Relaxed structures from a DFT study of Nb on Al's site in InAl7N8 (Cm)

They can include metastable forms and reference structures, such as a clean host or a free molecule. Learned potentials proposed many of the starting structures, and made any amorphous part.

A periodic cell (Al27In4N32Nb, charge +2), relaxed in r2SCAN with forces of up to 0.16 eV/Å left:
64
Lattice="-5.0701 6.3149 5.4776 5.0701 6.3149 -5.4776 -5.1002 6.3149 -5.4806" pbc="T T T"
Al 0.001 10.982 -8.234
N -0.744 9.474 -7.441
Al -2.615 9.402 -7.285
Nb -2.552 12.63 -7.314
N -0.591 12.63 -7.292
N -2.971 6.315 -5.479
N -3.171 9.472 -5.453
In -0.003 9.477 -5.489
N 2.105 9.488 -5.476
N -3.171 15.789 -5.453
Al -0.042 6.315 -5.445
N 1.915 6.316 -5.445
Al -5.121 9.469 -5.448
N -2.998 12.63 -5.441
Al -5.121 15.792 -5.448
Al 2.55 7.908 -4.594
N -0.67 7.788 -4.476
Al -2.548 7.883 -4.532
N -5.758 7.998 -4.473
N -5.749 10.925 -4.458
Al -2.548 11.001 -4.478
N -0.683 11.165 -4.469
N -5.75 14.336 -4.457
Al -2.547 14.26 -4.477
N -5.758 17.263 -4.472
Al -5.069 7.964 -2.758
N -3.178 4.724 -2.716
Al -0.085 4.726 -2.736
N 1.881 4.708 -2.734
N -3.177 7.908 -2.716
Al -0.085 7.905 -2.735
N 1.882 7.923 -2.733
Al -5.106 11.042 -2.714
N -3.194 11.03 -2.701
Al -0.028 11.076 -2.72
Al -5.106 14.219 -2.713
N -3.194 14.232 -2.701
N -0.685 6.316 -1.964
N -5.813 9.471 -1.964
N -0.731 12.63 -1.963
Al -2.506 3.16 -1.821
N -0.585 3.153 -1.814
Al -2.598 6.315 -1.828
Al -7.685 9.543 -1.807
Al -2.506 9.472 -1.822
N -0.584 9.478 -1.814
Al -7.585 12.63 -1.831
N -5.668 12.63 -1.815
Al -2.612 12.631 -1.828
N -3.132 6.316 0.03
In -0.075 6.316 0.029
In -5.073 9.468 -0.011
N -2.964 9.459 0.001
In -10.148 12.63 -0.023
Al -5.055 6.315 0.099
Al -2.52 11.038 0.883
Al -7.618 11.062 0.946
Al -2.532 4.729 0.964
N -5.753 7.78 1.008
Al -2.532 7.903 0.965
N -5.741 11.158 1.002
N -3.184 4.766 2.759
Al -5.098 7.87 2.758
N -3.184 7.865 2.759

A periodic cell (Al27In4N32Nb, atomic moments summing to 1.5 μB), relaxed in r2SCAN with forces of up to 0.24 eV/Å left:
64
Lattice="-5.0701 6.3149 5.4776 5.0701 6.3149 -5.4776 -5.1002 6.3149 -5.4806" pbc="T T T"
Al -0.02 11.038 -8.195
N -0.741 9.478 -7.441
Nb -2.662 12.63 -7.377
Al -2.624 9.417 -7.314
N -0.466 12.63 -7.251
Al -2.625 15.843 -7.313
N -2.994 6.316 -5.48
N -3.17 9.482 -5.457
In -0.002 9.48 -5.489
N 2.103 9.509 -5.496
In -5.083 12.63 -5.453
N -3.17 15.779 -5.457
Al -0.039 6.315 -5.442
N 1.921 6.316 -5.436
Al -5.12 9.478 -5.44
Al -5.12 15.783 -5.439
N -2.975 12.63 -5.285
Al 2.547 7.941 -4.574
N -0.695 7.788 -4.494
Al -2.562 7.891 -4.542
N -5.749 8.006 -4.464
N -5.755 10.937 -4.461
Al -2.53 11.026 -4.468
Al -2.53 14.234 -4.468
N -5.755 14.323 -4.461
N -5.749 17.255 -4.464
N -0.654 11.151 -4.445
N 1.809 4.567 -2.837
Al -0.075 4.703 -2.755
Al -0.075 7.929 -2.755
N 1.809 8.064 -2.837
N -3.164 4.72 -2.727
Al -5.09 7.908 -2.717
N -3.164 7.911 -2.727
Al -5.104 11.031 -2.72
N -3.194 11.022 -2.681
Al -0.014 11.075 -2.709
Al -5.104 14.23 -2.72
N -3.194 14.238 -2.681
N -0.661 6.316 -1.971
N -5.812 9.468 -1.963
N -0.731 12.63 -1.955
N -0.597 3.142 -1.803
Al -2.507 3.166 -1.826
Al -2.595 6.316 -1.825
Al -2.507 9.465 -1.826
N -0.597 9.489 -1.803
Al -7.58 12.63 -1.822
N -5.661 12.63 -1.817
Al -2.615 12.63 -1.819
N -3.13 6.316 0.032
N -2.967 9.437 -0.018
In -5.072 9.466 -0.011
Al -5.086 6.316 0.068
Al -2.524 11.005 0.904
Al -7.632 11.055 0.936
Al -2.53 4.747 0.958
N -5.724 7.795 1.032
Al -2.53 7.884 0.958
N -5.765 11.158 0.984
N -3.172 4.787 2.766
N -3.172 7.844 2.766
Al -5.084 7.871 2.769
In -5.069 6.316 5.472

A periodic cell (Al27In4N32Nb, charge -2, atomic moments summing to 1.4 μB), relaxed in r2SCAN with forces of up to 0.19 eV/Å left:
64
Lattice="-5.0701 6.3149 5.4776 5.0701 6.3149 -5.4776 -5.1002 6.3149 -5.4806" pbc="T T T"
In -0.035 12.63 -10.941
Al -0.07 11.015 -8.212
N -0.752 9.45 -7.441
Al -2.629 9.427 -7.313
Nb -2.856 12.63 -7.271
N -0.409 12.63 -7.321
Al -2.629 15.832 -7.313
N -2.997 6.315 -5.454
In 0.023 9.444 -5.497
N 2.118 9.511 -5.497
Al -0.036 6.315 -5.423
N 1.926 6.315 -5.447
Al -5.122 9.541 -5.439
N -3.16 9.481 -5.449
Al -0.279 12.63 -5.393
Al -5.122 15.719 -5.439
N -3.16 15.778 -5.449
N -2.469 12.63 -5.282
Al 2.545 7.943 -4.563
N -0.683 7.782 -4.483
Al -2.552 7.89 -4.507
N -5.758 8.036 -4.493
N -5.781 11.002 -4.47
Al -2.483 11.01 -4.454
Al -2.483 14.249 -4.454
N -5.782 14.257 -4.47
N -5.758 17.223 -4.493
N -0.605 11.052 -4.386
N 1.822 4.544 -2.85
N 1.822 8.086 -2.85
N -3.255 4.644 -2.751
N -3.255 7.985 -2.751
Al -0.085 4.811 -2.686
Al -0.084 7.819 -2.686
Al -5.14 7.929 -2.735
N -3.198 11.029 -2.682
Al 0.008 11.04 -2.676
Al -5.114 11.054 -2.742
Al -5.114 14.205 -2.742
N -3.198 14.23 -2.682
N -1.078 6.315 -2.111
N -5.823 9.494 -1.964
N -0.718 12.63 -1.953
Al -2.509 3.175 -1.829
N -0.603 3.168 -1.788
Al -2.88 6.315 -1.833
Al -2.509 9.455 -1.829
N -0.603 9.461 -1.788
Al -7.577 12.63 -1.798
N -5.662 12.63 -1.796
Al -2.608 12.63 -1.828
In 0.022 6.315 -0.204
N -2.952 9.434 -0.02
In -5.048 9.501 -0.019
N -3.27 6.315 0.069
Al -2.525 11.001 0.915
Al -2.569 4.783 0.951
Al -2.569 7.847 0.951
Al -7.622 11.054 0.971
N -5.753 11.162 0.994
N -5.675 7.892 1.091
N -3.162 4.792 2.8
N -3.162 7.838 2.8
Al -5.062 7.904 2.802

A periodic cell (Al27In4N32Nb, charge -2, atomic moments summing to 2.6 μB), relaxed in r2SCAN with forces of up to 0.35 eV/Å left:
64
Lattice="-5.0701 6.3149 5.4776 5.0701 6.3149 -5.4776 -5.1002 6.3149 -5.4806" pbc="T T T"
Al -0.067 11.038 -8.196
N -0.753 9.464 -7.439
Al -2.642 9.459 -7.325
Al -2.643 15.8 -7.325
Nb -2.721 12.63 -7.22
N -0.371 12.629 -7.236
N -3.017 6.315 -5.474
In 5.046 6.315 -5.467
N -3.175 9.476 -5.452
In 0.015 9.462 -5.488
N 2.115 9.509 -5.495
N -3.176 15.783 -5.452
Al -0.049 6.315 -5.443
Al -5.126 9.509 -5.448
Al -0.048 12.629 -5.385
Al -5.127 15.75 -5.448
N -2.87 12.63 -5.116
Al 2.535 7.906 -4.551
N -0.714 7.783 -4.504
Al -2.577 7.89 -4.535
N -5.755 8.027 -4.481
N -5.752 10.977 -4.472
N -5.752 14.282 -4.472
N -5.755 17.233 -4.481
Al -2.516 10.999 -4.438
N -0.634 11.119 -4.426
Al -2.516 14.261 -4.438
N 1.759 4.497 -2.911
N 1.759 8.133 -2.912
N -3.224 4.684 -2.748
Al -0.073 4.763 -2.734
Al -5.138 7.907 -2.718
N -3.224 7.945 -2.747
Al -0.073 7.866 -2.734
Al -5.113 11.037 -2.733
N -3.203 11.003 -2.659
Al -0.004 11.055 -2.696
Al -5.112 14.222 -2.733
N -3.203 14.257 -2.659
N -0.917 6.315 -2.06
N -5.823 9.48 -1.962
N -0.729 12.63 -1.958
Al -2.513 3.184 -1.82
N -0.61 3.151 -1.804
Al -2.763 6.315 -1.834
Al -2.513 9.445 -1.82
N -0.611 9.479 -1.804
Al -7.588 12.63 -1.812
N -5.671 12.63 -1.816
Al -2.621 12.63 -1.842
In 0.064 6.314 -0.121
N -2.956 9.435 -0.017
In -5.056 9.483 -0.01
N -3.172 12.63 -0.005
N -3.163 6.315 0.066
Al -2.535 11.039 0.927
Al -7.647 11.055 0.942
Al -2.528 4.753 0.962
Al -2.528 7.877 0.962
N -5.784 11.161 0.974
N -5.704 7.825 1.052
N -3.169 4.79 2.781
N -3.169 7.84 2.781
Al -5.074 7.889 2.782

A periodic cell (Al27In4N32Nb, charge -4), relaxed in r2SCAN with forces of up to 0.14 eV/Å left:
64
Lattice="-5.0701 6.3149 5.4776 5.0701 6.3149 -5.4776 -5.1002 6.3149 -5.4806" pbc="T T T"
Al -0.089 10.983 -8.224
N -0.721 9.431 -7.397
Al -2.598 9.421 -7.308
Nb -3.01 12.63 -7.3
N -0.283 12.63 -7.338
In -5.081 6.315 -5.46
N 2.132 9.531 -5.519
Al -5.09 9.595 -5.465
Al -5.09 15.666 -5.466
N -2.979 6.316 -5.434
Al 0.003 6.316 -5.354
N 1.965 6.316 -5.449
In 0.039 9.427 -5.444
N -3.133 9.476 -5.446
Al -0.333 12.63 -5.388
N -3.133 15.785 -5.446
N -2.395 12.63 -5.333
Al 2.59 7.973 -4.582
Al -2.533 7.891 -4.479
N -5.719 8.06 -4.526
Al -2.488 11.021 -4.478
Al -2.488 14.24 -4.478
N -5.719 17.201 -4.526
N -0.674 7.771 -4.437
N -5.795 10.993 -4.416
N -0.61 11.047 -4.366
N -5.795 14.267 -4.416
N 1.926 4.468 -2.901
N 1.926 8.163 -2.901
N -3.293 4.601 -2.774
N -3.293 8.03 -2.774
Al -5.159 7.963 -2.747
N -3.183 11.042 -2.688
Al 0.019 11.022 -2.66
Al -5.098 11.06 -2.714
Al -5.098 14.201 -2.714
N -3.182 14.219 -2.688
Al -0.001 4.967 -2.621
Al -0.001 7.664 -2.621
N -1.276 6.315 -2.012
N -5.792 9.515 -1.919
N -0.698 12.63 -1.949
Al -2.479 3.198 -1.848
N -0.583 3.182 -1.795
Al -3.065 6.315 -1.798
Al -2.479 9.434 -1.848
N -0.583 9.449 -1.794
Al -7.669 9.525 -1.831
Al -7.557 12.63 -1.773
N -5.637 12.63 -1.752
Al -2.584 12.63 -1.83
In -0.029 6.315 -0.233
N -2.938 9.414 -0.041
In -5.031 9.519 0.034
N -3.326 6.316 0.139
Al -2.48 10.973 0.895
Al -2.569 4.791 0.968
Al -2.569 7.84 0.968
Al -7.603 11.055 0.998
N -5.743 11.175 1.041
N -5.68 7.899 1.112
N -3.152 4.805 2.823
N -3.152 7.826 2.823
Al -5.05 7.923 2.817

A periodic cell (Al27In4N32Nb, charge -4, atomic moments summing to 1.2 μB), relaxed in r2SCAN with forces of up to 0.46 eV/Å left:
64
Lattice="-5.0701 6.3149 5.4776 5.0701 6.3149 -5.4776 -5.1002 6.3149 -5.4806" pbc="T T T"
In -0.034 12.63 -10.925
Al -0.073 11.004 -8.205
N -0.731 9.442 -7.404
Al -2.614 9.425 -7.306
Nb -2.893 12.63 -7.292
N -0.244 12.63 -7.304
Al -2.614 15.835 -7.306
In 0.051 9.418 -5.452
N 2.138 9.502 -5.512
N -2.993 6.316 -5.434
Al -0.017 6.315 -5.389
N -3.138 9.46 -5.441
Al -5.102 9.578 -5.445
Al -0.291 12.63 -5.382
Al -5.102 15.683 -5.445
N -3.138 15.801 -5.442
N -2.352 12.63 -5.329
Al -2.539 7.888 -4.484
Al 2.568 7.911 -4.533
N -5.728 8.054 -4.499
Al -2.476 11.016 -4.499
Al -2.476 14.245 -4.499
N -5.728 17.206 -4.499
N -0.679 7.766 -4.448
N -5.806 10.989 -4.425
N -0.589 11.039 -4.37
N -5.806 14.272 -4.425
N 1.818 4.414 -2.911
N 1.818 8.218 -2.911
N -3.26 4.617 -2.756
N -3.261 8.014 -2.756
Al -5.143 7.942 -2.727
N -3.192 11.041 -2.714
Al 0.02 11.03 -2.66
Al -5.11 11.055 -2.727
Al -5.11 14.205 -2.727
N -3.192 14.22 -2.714
Al -0.027 4.854 -2.627
Al -0.027 7.777 -2.626
N -1.159 6.315 -2.064
N -5.801 9.504 -1.927
Al -2.598 12.63 -1.854
N -0.707 12.63 -1.947
Al -2.496 3.172 -1.838
N -0.603 3.159 -1.777
Al -2.973 6.316 -1.806
Al -2.496 9.459 -1.838
N -0.603 9.473 -1.777
Al -7.571 12.63 -1.775
N -5.655 12.63 -1.77
In 0.014 6.315 -0.217
N -2.932 9.444 -0.035
In -5.019 9.528 0.025
N -3.143 12.631 -0.02
N -3.275 6.316 0.121
Al -2.502 11.035 0.944
Al -2.572 4.771 0.971
Al -2.572 7.86 0.971
Al -7.609 11.058 0.994
N -5.75 11.18 1.03
N -5.66 7.907 1.108
N -3.156 4.809 2.827
N -3.156 7.822 2.827
Al -5.05 7.916 2.817

A periodic cell (Al27In4N32Nb, charge -3, atomic moments summing to 0.7 μB), relaxed in r2SCAN:
64
Lattice="-5.0701 6.3149 5.4776 5.0701 6.3149 -5.4776 -5.1002 6.3149 -5.4806" pbc="T T T"
Al -0.088 11.008 -8.22
N -0.745 9.446 -7.427
Al -2.621 9.432 -7.323
N -0.397 12.63 -7.339
Al -2.621 15.827 -7.323
Nb -2.961 12.63 -7.228
In -5.093 6.315 -5.466
N 1.94 6.315 -5.457
In 0.02 9.433 -5.478
N -3.145 9.471 -5.451
N 2.114 9.52 -5.517
Al -5.106 9.573 -5.455
Al -5.106 15.686 -5.455
N -3.145 15.789 -5.451
N -2.986 6.315 -5.449
Al -0.022 6.315 -5.397
Al -0.318 12.63 -5.407
N -2.432 12.63 -5.297
Al 2.566 7.958 -4.586
N -0.67 7.774 -4.453
Al -2.537 7.886 -4.494
N -5.739 8.048 -4.516
Al -2.492 11.006 -4.469
Al -2.492 14.254 -4.469
N -5.739 17.211 -4.516
N -5.807 10.991 -4.44
N -0.61 11.052 -4.383
N -5.807 14.268 -4.44
N 1.863 4.514 -2.898
N 1.863 8.116 -2.898
N -3.276 4.635 -2.762
N -3.276 7.995 -2.762
Al -5.158 7.936 -2.742
N -3.201 11.034 -2.692
Al 0.006 11.037 -2.673
Al -5.119 11.054 -2.732
Al -5.119 14.205 -2.732
N -3.201 14.225 -2.693
Al -0.031 4.845 -2.635
Al -0.031 7.785 -2.635
N -1.135 6.315 -2.099
N -0.717 12.63 -1.954
N -5.815 9.499 -1.949
Al -2.505 3.185 -1.844
N -0.603 3.164 -1.793
Al -2.932 6.315 -1.828
Al -2.505 9.445 -1.844
N -0.603 9.465 -1.793
Al -7.575 12.63 -1.792
N -5.657 12.63 -1.777
Al -2.605 12.63 -1.835
In -0.014 6.315 -0.216
N -2.956 9.424 -0.039
In -5.051 9.511 0
N -3.291 6.315 0.08
Al -2.504 10.987 0.891
Al -2.579 4.784 0.953
Al -2.579 7.846 0.953
Al -7.608 11.059 0.983
N -5.74 11.17 1.024
N -5.68 7.892 1.095
N -3.167 4.797 2.804
N -3.167 7.833 2.804
Al -5.064 7.908 2.805

A periodic cell (Al27In4N32Nb, charge -3, atomic moments summing to 1.9 μB), relaxed in r2SCAN with forces of up to 0.12 eV/Å left:
64
Lattice="-5.0701 6.3149 5.4776 5.0701 6.3149 -5.4776 -5.1002 6.3149 -5.4806" pbc="T T T"
In -0.049 12.63 -10.93
Al -0.064 11.022 -8.194
N -0.744 9.453 -7.428
Al -2.632 9.457 -7.309
N -0.337 12.63 -7.284
Al -2.631 15.804 -7.309
Nb -2.754 12.63 -7.22
In 0.049 9.421 -5.484
N 2.139 9.498 -5.499
N -3.01 6.315 -5.448
Al -0.033 6.315 -5.425
Al -5.122 9.545 -5.427
N -3.161 9.47 -5.439
Al -0.282 12.631 -5.352
Al -5.122 15.715 -5.427
N -3.161 15.791 -5.439
N -2.318 12.631 -5.239
N -0.699 7.768 -4.484
Al -2.559 7.888 -4.505
Al 2.544 7.908 -4.529
N -5.748 8.041 -4.479
N -5.787 11 -4.458
Al -2.457 11.001 -4.466
N -5.787 14.26 -4.458
Al -2.457 14.26 -4.466
N -5.748 17.22 -4.479
N -0.567 11.017 -4.363
N 1.767 4.484 -2.891
N 1.767 8.147 -2.891
N -3.241 4.647 -2.743
Al -0.073 4.81 -2.693
Al -0.073 7.822 -2.693
Al -5.134 7.923 -2.717
N -3.241 7.985 -2.743
N -3.194 11.028 -2.696
Al 0.028 11.029 -2.656
Al -5.114 11.051 -2.741
Al -5.114 14.209 -2.741
N -3.194 14.233 -2.696
N -1.052 6.316 -2.08
N -5.814 9.493 -1.951
N -0.709 12.63 -1.953
Al -2.5 3.171 -1.825
N -0.601 3.17 -1.771
Al -2.871 6.316 -1.81
Al -2.5 9.46 -1.825
N -0.601 9.461 -1.771
Al -7.574 12.63 -1.787
N -5.659 12.63 -1.794
Al -2.603 12.63 -1.847
In 0.071 6.315 -0.192
N -2.931 9.448 -0.021
In -5.021 9.525 -0.006
N -3.153 12.63 -0.004
N -3.249 6.316 0.094
Al -2.526 11.038 0.949
Al -2.567 4.772 0.966
Al -2.567 7.859 0.966
Al -7.63 11.058 0.973
N -5.769 11.177 0.993
N -5.638 7.93 1.115
N -3.148 4.793 2.821
N -3.148 7.838 2.821
Al -5.042 7.917 2.821

A periodic cell (Al27In4N32Nb, charge -1, atomic moments summing to 0.8 μB), relaxed in r2SCAN with forces of up to 0.26 eV/Å left:
64
Lattice="-5.0701 6.3149 5.4776 5.0701 6.3149 -5.4776 -5.1002 6.3149 -5.4806" pbc="T T T"
Al -0.061 11.05 -8.182
N -0.749 9.467 -7.45
Nb -2.815 12.631 -7.403
Al -2.628 9.426 -7.311
Al -2.629 15.835 -7.311
N -0.537 12.63 -7.222
In -4.924 12.629 -5.575
N -3 6.316 -5.474
N 1.919 6.316 -5.454
In 5.065 6.316 -5.472
N -3.16 9.487 -5.452
In 0.023 9.465 -5.504
N 2.125 9.51 -5.487
N -3.16 15.774 -5.452
Al -0.042 6.315 -5.439
Al -5.112 9.505 -5.441
Al -0.088 12.63 -5.383
Al -5.112 15.755 -5.441
N -2.76 12.63 -5.194
Al 2.557 7.928 -4.569
N -0.703 7.794 -4.507
Al -2.571 7.892 -4.533
N -5.74 8.023 -4.47
N -5.73 10.986 -4.486
N -5.73 14.274 -4.487
N -5.739 17.238 -4.471
Al -2.481 11.014 -4.442
N -0.606 11.103 -4.417
Al -2.481 14.247 -4.442
N 1.779 4.551 -2.861
N 1.779 8.08 -2.861
N -3.21 4.708 -2.727
Al -0.109 4.718 -2.745
Al -5.131 7.896 -2.704
N -3.21 7.923 -2.727
Al -0.109 7.913 -2.746
Al -5.101 11.041 -2.739
N -3.191 11.013 -2.668
Al 0.009 11.063 -2.693
Al -5.101 14.219 -2.739
N -3.191 14.248 -2.668
N -0.807 6.316 -2.055
N -5.82 9.479 -1.972
N -0.718 12.63 -1.954
N -0.603 3.143 -1.798
Al -2.51 3.175 -1.819
Al -2.665 6.316 -1.823
Al -2.51 9.456 -1.818
N -0.603 9.488 -1.798
Al -7.57 12.63 -1.814
N -5.657 12.63 -1.813
Al -2.609 12.63 -1.831
N -3.17 6.316 0.04
N -2.945 9.436 -0.01
In -5.047 9.48 -0.025
Al -2.514 4.769 0.949
Al -2.514 7.862 0.949
Al -2.513 11.018 0.909
Al -7.642 11.054 0.945
N -5.773 11.152 0.97
N -5.676 7.842 1.061
N -3.153 4.788 2.775
N -3.153 7.843 2.775
Al -5.061 7.883 2.785

A periodic cell (Al27In4N32Nb, charge -1, atomic moments summing to 2.1 μB), relaxed in r2SCAN with forces of up to 0.29 eV/Å left:
64
Lattice="-5.0701 6.3149 5.4776 5.0701 6.3149 -5.4776 -5.1002 6.3149 -5.4806" pbc="T T T"
Al -0.046 11.029 -8.204
N -0.737 9.46 -7.442
Al -2.615 9.416 -7.316
Nb -2.811 12.63 -7.273
N -0.445 12.63 -7.28
Al -2.615 15.845 -7.316
In -5.09 6.315 -5.48
N -2.984 6.316 -5.471
N -3.156 9.482 -5.454
In 0.014 9.47 -5.491
N 2.116 9.518 -5.496
N -3.156 15.78 -5.454
Al -0.029 6.316 -5.433
N 1.931 6.315 -5.44
Al -5.111 9.502 -5.448
Al -0.059 12.63 -5.418
Al -5.111 15.758 -5.448
N -2.894 12.631 -5.197
Al 2.554 7.944 -4.573
N -0.677 7.79 -4.488
Al -2.547 7.892 -4.528
N -5.745 8.019 -4.482
N -5.742 10.971 -4.473
N -5.742 14.29 -4.472
N -5.745 17.241 -4.482
Al -2.512 11.012 -4.442
N -0.636 11.133 -4.438
Al -2.512 14.249 -4.443
N 1.837 4.539 -2.852
N 1.837 8.092 -2.852
N -3.21 4.686 -2.745
Al -0.052 4.766 -2.721
Al -5.117 7.916 -2.726
N -3.21 7.945 -2.744
Al -0.052 7.865 -2.72
Al -5.095 11.043 -2.733
N -3.185 11.019 -2.663
Al 0 11.062 -2.704
Al -5.094 14.218 -2.732
N -3.185 14.242 -2.664
N -0.901 6.315 -2.051
N -5.807 9.485 -1.965
N -0.715 12.63 -1.956
Al -2.498 3.18 -1.826
N -0.589 3.156 -1.808
Al -2.744 6.316 -1.839
Al -2.498 9.451 -1.825
N -0.589 9.475 -1.808
Al -7.569 12.63 -1.814
N -5.651 12.63 -1.81
Al -2.601 12.63 -1.818
In 0.04 6.316 -0.112
N -3.172 6.316 0.048
N -2.954 9.427 -0.018
In -5.057 9.476 -0.013
Al -2.516 11.001 0.905
Al -7.617 11.055 0.95
Al -2.521 4.762 0.954
N -5.706 7.813 1.04
Al -2.521 7.869 0.955
N -5.747 11.156 0.99
N -3.161 4.793 2.772
N -3.161 7.838 2.772
Al -5.07 7.883 2.773

A periodic cell (Al27In4N32Nb, charge +1, atomic moments summing to 0.8 μB), relaxed in r2SCAN with forces of up to 0.31 eV/Å left:
64
Lattice="-5.0701 6.3149 5.4776 5.0701 6.3149 -5.4776 -5.1002 6.3149 -5.4806" pbc="T T T"
Al -0.009 11.009 -8.206
N -0.746 9.478 -7.436
Al -2.627 9.422 -7.305
Nb -2.582 12.632 -7.301
N -0.511 12.633 -7.262
Al -2.626 15.842 -7.305
N -2.988 6.316 -5.479
N -3.172 9.477 -5.455
In -0.004 9.479 -5.485
N 2.102 9.496 -5.482
N -3.172 15.783 -5.455
Al -0.042 6.316 -5.443
N 1.915 6.316 -5.446
Al -5.123 9.472 -5.44
Al -5.123 15.789 -5.44
N -2.988 12.629 -5.346
Al 2.544 7.92 -4.58
N -0.684 7.789 -4.483
Al -2.556 7.887 -4.538
N -5.755 8.001 -4.461
N -5.751 10.935 -4.458
Al -2.541 11.005 -4.466
N -0.669 11.159 -4.454
N -5.75 14.326 -4.458
Al -2.541 14.256 -4.465
N -5.755 17.261 -4.461
N 1.837 4.652 -2.794
N 1.841 7.981 -2.795
N -3.172 4.72 -2.722
Al -0.077 4.719 -2.743
Al -5.077 7.94 -2.729
N -3.17 7.913 -2.722
Al -0.076 7.914 -2.744
Al -5.108 11.037 -2.713
N -3.197 11.024 -2.688
Al -0.023 11.076 -2.71
Al -5.108 14.226 -2.712
N -3.197 14.238 -2.688
N -0.683 6.317 -1.965
N -5.816 9.471 -1.959
N -0.732 12.631 -1.955
N -0.593 3.149 -1.806
Al -2.506 3.165 -1.82
Al -2.602 6.316 -1.827
Al -2.506 9.468 -1.819
N -0.592 9.483 -1.806
Al -7.588 12.631 -1.826
N -5.67 12.631 -1.816
Al -2.616 12.63 -1.822
N -3.13 6.316 0.035
In -0.038 6.316 0.022
In -5.074 9.469 -0.008
N -2.967 9.451 -0.004
Al -5.062 6.316 0.089
Al -2.527 11.027 0.9
Al -7.626 11.06 0.94
Al -2.531 4.735 0.963
N -5.739 7.788 1.024
Al -2.53 7.896 0.963
N -5.755 11.158 0.994
N -3.181 4.774 2.762
Al -5.093 7.872 2.768
N -3.18 7.859 2.762
In -5.062 6.316 5.468

A periodic cell (Al27In4N32Nb, charge +2), relaxed in r2SCAN with forces of up to 0.19 eV/Å left:
64
Lattice="-5.0701 6.3149 5.4776 5.0701 6.3149 -5.4776 -5.1002 6.3149 -5.4806" pbc="T T T"
Al -0.037 11.036 -8.198
Al -2.618 9.49 -7.375
N -0.739 9.468 -7.439
Al -2.521 12.625 -7.3
N -0.598 12.624 -7.286
Al -2.625 15.791 -7.297
N 1.936 6.32 -5.451
N -3.188 9.527 -5.487
In 0.035 9.512 -5.519
N 2.136 9.462 -5.466
In -5.09 12.636 -5.484
N -2.983 12.641 -5.477
N -3.172 15.781 -5.452
Al -0.039 12.637 -5.431
Al -5.118 15.775 -5.429
N -0.692 7.788 -4.467
Nb -2.619 7.901 -4.522
Al 2.56 7.893 -4.513
N -5.696 8.004 -4.465
N -5.758 10.95 -4.463
Al -2.536 11.117 -4.501
N -0.669 11.15 -4.467
Al -2.551 14.209 -4.522
N -5.765 14.315 -4.463
N -5.756 17.242 -4.457
N -3.191 4.715 -2.706
Al -0.023 4.763 -2.728
N 1.888 4.769 -2.72
Al -5.168 7.907 -2.683
Al 0.007 7.883 -2.673
N 1.906 7.878 -2.716
Al -5.106 11.03 -2.723
N -3.189 11.03 -2.712
Al -0.012 11.064 -2.728
Al -5.104 14.224 -2.729
N -3.194 14.226 -2.716
N -3.204 7.908 -2.648
N -0.728 6.324 -1.968
N -5.81 9.479 -1.953
N -0.722 12.627 -1.985
Al -7.577 12.619 -1.891
Al -2.501 3.143 -1.835
N -0.583 3.164 -1.827
Al -2.598 6.262 -1.77
Al -2.483 9.527 -1.772
N -0.58 9.474 -1.809
N -5.669 12.629 -1.808
Al -2.612 12.641 -1.838
Al -0.095 3.187 0.013
N -3.159 6.306 0.045
In -5.078 9.471 0.003
N -2.969 9.476 0.026
N -8.069 12.589 -0.015
Al -5.062 12.595 0.007
In -0.072 12.593 -0.031
Al -2.532 4.734 0.968
N -5.746 7.785 1.014
Al -2.537 7.891 0.955
Al -7.615 10.988 0.979
Al -2.538 11.049 0.965
N -5.75 11.182 1.006
Al -5.09 7.88 2.748
N -3.174 4.747 2.766
N -3.175 7.875 2.771

A periodic cell (Al27In4N32Nb, atomic moments summing to 1.5 μB), relaxed in r2SCAN with forces of up to 0.27 eV/Å left:
64
Lattice="-5.0701 6.3149 5.4776 5.0701 6.3149 -5.4776 -5.1002 6.3149 -5.4806" pbc="T T T"
Al -0.03 11.038 -8.196
Al -2.619 9.514 -7.354
N -0.731 9.473 -7.438
Al -2.529 12.632 -7.3
N -0.616 12.614 -7.282
Al -2.64 15.789 -7.298
N -3.258 9.684 -5.563
N 1.934 6.32 -5.461
In -0.013 9.441 -5.475
N 2.118 9.464 -5.477
In -5.085 12.636 -5.476
N -2.981 12.671 -5.473
Al -0.036 12.622 -5.435
Al -5.118 15.783 -5.43
N -3.175 15.762 -5.446
N -0.63 7.735 -4.472
Al 2.568 7.891 -4.53
N -5.673 8.015 -4.465
Nb -2.793 7.952 -4.503
N -5.78 10.958 -4.463
Al -2.537 11.113 -4.53
N -0.666 11.15 -4.47
Al -2.54 14.216 -4.52
N -5.759 14.318 -4.462
N -5.748 17.259 -4.459
N -3.184 4.729 -2.712
Al -0.018 4.758 -2.73
N 1.892 4.783 -2.735
Al -5.145 7.907 -2.66
Al -0.013 7.866 -2.723
N 1.914 7.877 -2.723
Al -5.099 11.023 -2.734
N -3.178 11.024 -2.717
Al -0.018 11.063 -2.727
Al -5.101 14.224 -2.726
N -3.189 14.228 -2.719
N -3.255 7.928 -2.465
N -0.723 12.628 -1.971
N -0.72 6.311 -1.948
N -5.829 9.486 -1.95
Al -7.561 12.596 -1.885
Al -2.516 3.154 -1.835
N -0.605 3.16 -1.84
Al -2.601 6.295 -1.763
Al -2.478 9.5 -1.76
N -0.568 9.471 -1.807
N -5.646 12.621 -1.841
Al -2.61 12.634 -1.831
N -8.019 12.459 -0.098
Al -0.076 3.213 -0.005
In -5.056 9.458 -0.011
In -10.137 12.595 -0.034
Al -5.104 12.6 0.02
N -3.162 6.303 0.065
N -2.953 9.492 0.056
Al -2.548 4.724 0.959
N -5.732 7.778 1.011
Al -2.532 7.895 0.966
Al -7.591 10.993 0.954
N -5.721 11.134 1.009
Al -2.525 11.075 0.959
N -3.184 4.734 2.745
Al -5.089 7.877 2.754
N -3.17 7.88 2.779
